DFT results

1. HfV4B2 (space group Cmmm): r2SCAN energy of formation -0.49 eV/atom
2. CrVP$_{4}$O$_{14}$ (space group P1): r2SCAN+U energy of formation -2.39 eV/atom
3. IrRhTaMg (space group I$\bar{4}$m2): r2SCAN energy of formation -0.66 eV/atom
4. SrCu2ZnAl (space group Imm2): r2SCAN energy of formation -0.15 eV/atom
5. Rb4H3Cl (space group Cmmm): r2SCAN+rVV10 energy of formation -0.76 eV/atom
6. CeRbSe$_{4}$ (space group P4/nbm): r2SCAN+rVV10 energy of formation -1.37 eV/atom
7. Rh$_{5}$Sc$_{2}$Te (space group Pbam): r2SCAN energy of formation -0.82 eV/atom
8. LaCu5Ga2 (space group Immm): r2SCAN energy of formation -0.20 eV/atom